Calculated properties

amorphous-phase HfSiO₄, reaction Si-O + HBr → Si-Br + H-O of one molecule with one Si-O bond, one typical bond, r = 1.62 Å, θ(Si–O–Si) = 138°, nearest neighbors of attacked Si: 4 O, of leaving O: 2 Si by PBE0-D3(BJ) on r2SCAN+rVV10 geometries (remark: the same calculation in r2SCAN+rVV10 missed its lab check on reaction energies; a learned potential made the glass; other bonds change too; the search is unsure in glasses with a metal) → reaction energy relative to the gas-phase molecule and the pristine glass (negative = exothermic) 0.78 eV
the gas-phase ligand exchange SiBr4 + SiH2Cl2 → SiHBr3 + SiHBrCl2 by r2SCAN-D4//ωB97X-D3(BJ) (remark: not checked against measurements) → ΔrH(298 K) -9.1 kJ mol⁻¹
the aqueous cleavage of the Si-N bond of Si(NHSiH3)F2-NHSiH3 (a cluster model of silicon nitride) by H3PO4 with H3O⁺, 3 further explicit waters, etchant at 1 mol/L, its parts already together, associative path by PBE0-D3(BJ)/SMD//B3LYP-D4 (remark: this method missed its lab check) → free energy of the pre-reaction complex with respect to the isolated reactants at 25 °C 26.6 kJ mol⁻¹, free energy of the Si–O bond-forming transition state TS1 relative to the isolated reactants at 25 °C 50.3 kJ mol⁻¹, relative free energy ΔG of the adduct IM1 at 25 °C (separated reactants taken as zero) 14.3 kJ mol⁻¹, G_rel of intermediate 2 (adduct, 25 °C, reference: reactants at infinite separation) -2.4 kJ mol⁻¹, G(product complex) − G(separated reactants) at 25 °C -43.3 kJ mol⁻¹
amorphous gallium-zinc oxide (1:5 Ga:Zn), O atom (bonded to 1 Ga and 2 Zn; 2.98 Å from the defect) at an O vacancy (charge 0; the missing O was bonded to 1 Ga and 2 Zn; nearest metals Zn at 1.6 Å, Zn at 1.6 Å, Ga at 1.6 Å, Zn at 3.2 Å and Zn at 3.4 Å) by HSE06 on r2SCAN geometries (remark: such values missed their lab check; a learned potential made the glass) → electric quadrupole coupling constant C_Q of the O-17 nucleus 5.07 MHz
diamond cubic Si (Fd-3m), In on Si's site next to S on Si's site, charge 0, spin 1/2, about C3v symmetry, nucleus: In with 3 Si at 2.52 Å and 1 S at 2.69 Å, part of the defect, 3.99 Å from the atom with the most spin by HSE (remark: probably depends on the cell's size) → Voronoi atomic spin population ρ 0.018 electrons, integrated s spin density inside the atomic PAW sphere 0.001 electrons, p-projected spin magnetization within the atom's PAW sphere 0.010 electrons
HfZrO4 (Pc), La on Hf's site next to Y on Hf's site, polar orthorhombic phase, Hf and Zr in alternate (001) planes, charge -1, spin 1/2, about C1 symmetry, nucleus: Zr with 7 O at 2.04 to 2.30 Å, 4.04 Å from the atom with the most spin by HSE (remark: this charge is never the stable one) → e²qQ/h (⁹¹Zr) 23.4 MHz, quadrupolar asymmetry parameter ηQ 0.55, Voronoi atomic spin population ρ 0.008 electrons, integrated s spin density inside the atomic PAW sphere 0.002 electrons, p-projected spin magnetization within the atom's PAW sphere 0.003 electrons, atomic d spin population ρd (PAW sphere) 0.002 electrons
(Na, F) co-substituted perovskite BaZrO₃ (1 Na on Ba sites and 1 F on O sites per 8 formula units), lowest-energy ordering among those sampled, stress-free, SG Amm2, pseudocubic lattice parameters a ≤ b ≤ c, single domain at 0 K under clamped (fixed-strain) conditions by GGA-PBEsol (remark: the same calculation in r2SCAN+rVV10 missed its lab check; a very soft mode makes the permittivity uncertain along one axis; the cell is polar, so this may be a frozen ferroelectric's response; its symmetry isn't settled) → mean static relative permittivity 105, static dielectric tensor component εaa 128, static permittivity εb 128, εc(0) 58.6
gaseous MgCpCl, name: chloro(cyclopentadienyl)magnesium by CCSD(T)//ωB97X-D3(BJ) (remark: not checked against measurements) → first vertical ionization energy 9.31 eV, IE_ad 8.86 eV, electron affinity (adiabatic) 0.30 eV, anion VDE 1.16 eV
initially bare amorphous HfO2, then modified (O replaced by 2 Cl: 0.8 per nm²), recoil ejection of HfCl from the surface, kick along the outward normal to the group HfCl as a whole with ligands that it shared with its neighbours, which has 5 Hf-O and 1 Cl-Hf bonds to the surface and whose Hf lies 1.50 Å below the highest atom, 1.19 nm² cell at 0 K by HSE06 on r2SCAN geometries (remark: not checked against measurements; a learned potential made the glass) → energy to remove a neutral HfCl fragment to infinity without any relaxation 20.31 eV
the reaction SiFN(CH3)2* → N(CH3)2* + SiF* on Si/Ti-terminated C54-TiSi2(131) (axes a < b < c) by RPBE//rev-vdW-DF2 → activation energy from the adsorbed reactant 0.32 eV
alpha-Al2O3 (R-3c), La on Al's site next to interstitial O, charge +2, spin 1, about C1 symmetry, nucleus: La with 11 O at 2.11 to 3.06 Å, part of the defect, 4.18 Å from the atom with the most spin by r2SCAN on HSE06 geometries (remark: the isotropic part lacks core polarization) → A_iso(¹³⁹La) 10.9 MHz, axial component T of the ¹³⁹La A-tensor (A∥ = a_iso + 2T) 21.2 MHz
H₂* → 2 H* on N-precovered Ir(111) (5.8 N/nm²), supercell area of 1.03 nm² by rev-vdW-DF2 (remark: the saddle is mainly another motion than the bond's breaking) → breaking H–H bond length in the transition state 0.76 Å, magnitude of the imaginary frequency at the transition state in the rigid-slab approximation 175 cm⁻¹, net Bader charge on the adsorbate in the activated complex 0.02 e, ZPE correction to Ea,fwd 0.01 eV
α-quartz SiO₂, vacant Si site complexed with P on the Si site, μ_tot(q = -2) = 1 μB, μ_tot(q = -3) = 0 μB, q = -2 in a metastable atomic configuration by DD-r2SCAN (remark: one charge is never the lowest (negative U); an unsure charge correction; such values missed their lab check) → PL band width W(0 K) for electron capture by the -2 state 0.61 eV, emission bandwidth at 0 K for hole capture by a center of charge -3 0.62 eV
tetragonal ordered In₀.₅Al₀.₅P (P4̄m2), I on the P site by DD-RSH-CAM → dNN(I–Al) at q = +2 2.80 Å, displacement of I from the lattice site in charge state +2 0.03 Å, dNN(I–Al) at q = 0 2.78 Å, displacement of I from the lattice site in charge state 0 0.26 Å
gaseous MnCp(CO)2(PF3), name: dicarbonyl(cyclopentadienyl)(trifluorophosphine)manganese by binary-encounter-Bethe (BEB) theory on G0W0 levels//ωB97X-D3(BJ) (remark: not checked against measurements) → electron-impact ionization rate constant (Maxwellian EEDF, Te = 2 eV) 7.2e-16 m³/s, electron-impact ionization rate constant (Maxwellian EEDF, Te = 3 eV) 4.9e-15 m³/s, electron-impact ionization rate constant (Maxwellian EEDF, Te = 5 eV) 3e-14 m³/s, electron-impact ionization rate constant (Maxwellian EEDF, Te = 10 eV) 1.6e-13 m³/s
excess oxygen atom in a-Ni₅₀Zr₅₀, in one cell, at the highest saddle of the easiest endless path, with nearby atoms Ni 1.92, Zr 2.05, Zr 2.09, Zr 2.45 Å away by r²SCAN (remark: a learned potential made the glass) → O Bader charge -1.33 e, approximate partial volume of O 6.5 Å^3, max. displacement u_max of the host atoms (reached by Ni) 0.66 Å
ZrSiO4 (I41/amd), F on O's site next to N on O's site, charge -1, spin 1/2, about Cs symmetry, nucleus: O with 1 Si at 1.61 Å and 2 Zr at 2.15 to 2.18 Å, 2.15 Å from the atom with the most spin by PBEsol on HSE06 geometries (remark: this charge is never the stable one; the sign means little, as η is near 1) → eQV_zz/h at the ¹⁷O nucleus -2.53 MHz
OH-on-Ga, H-on-As terminated GaAs(110) at one adsorbate per top atom, etch step *AsH + HCl(g) → Cl (on 1 Ga) + *AsH-H (HCl splitting its H-Cl bond), 1.35 nm² supercell by ωB97M-V//r2SCAN+rVV10 (remark: not checked against measurements; the surface is metastable, as it has a lower form) → reaction energy with the separated reactants as the zero of energy -0.14 eV
W(110)/a-HfO₂/W(110) stack with 6.2 extra O atoms per nm², O atom (bonded to 2 W at 2.14 to 2.15 Å and 2 Hf at 2.26 to 2.40 Å; 3.1 Å from the defect's centre; 1.5 Å into the amorphous HfO2 from the electrode's outer plane) at N on O's site (1.3 Å outside the electrode's outer plane) in a stack by r2SCAN ΔSCF (remark: atoms' shifts narrowly missed their lab check; one small model of the interface; the stack has a lower, rebuilt form) → O 1s core-level shift (CLS) referenced to the same atom in the defect-free cell 0.17 eV
adsorbate-free Rh(111), reaction RuCp2 → Ru(C5H5)* + C5H5* (dissociative adsorption), 0.99 nm² supercell by r2SCAN+rVV10 (remark: r2SCAN+rVV10's magnetism here may be an artefact) → change in zero-point energy on adsorption, before reaction -0.07 eV
tetragonal CuAl₂ (I4/mcm), La on the Cu site by RPBE on r2SCAN geometries (remark: not checked against measurements; the whole cell distorts, so it may depend on the cell's size) → defect formation energy of dissolved La, chemical potentials fixed by bulk La and bulk Cu 2.61 eV
clean (0001) surface of ruthenium, Cl atom (in Cl3Si; bonded to Si) of the adsorbed product of the step SiCl4 → SiCl3* + Cl*, areal coverage of 0.99 per square nanometer by r2SCAN+rVV10 (remark: the product may have lower forms) → chlorine–silicon bond length 2.06 Å, height relative to the topmost heavy atom of the surface before adsorption 3.9 Å
amorphous multicomponent oxide with In, Ga and Zn cations in a mole ratio of 1:4:1, 12 O atoms (those within 4 Å of the defect) at an O vacancy (charge +2; the missing O was bonded to 2 Ga and 1 Zn; nearest metals Zn at 2.0 Å, Ga at 2.4 Å, Ga at 3.0 Å, Zn at 3.5 Å and In at 3.6 Å) by r²SCAN (remark: not checked against measurements; a learned potential made the glass; without the cell's charged background, about 0.2 eV higher per unit of positive charge) → initial-state ⟨EB(defect) − EB(no defect)⟩ for the O 1s level of the same atoms 0.01 eV
diamond-cubic Ge (Fd3̄m), Sn on a lattice site complexed with P on a lattice site, at the measured lattice, charge +1, atom: Sn with 1 P at 2.56 Å and 3 Ge at 2.59 to 2.60 Å, part of the defect by HSE06 ΔSCF on r2SCAN geometries (remark: such values missed their lab check, which had only other elements; one k-point can split like atoms by about 0.3 eV) → ΔEB(Sn 3d) relative to Sn_Ge (q = 0) 0.60 eV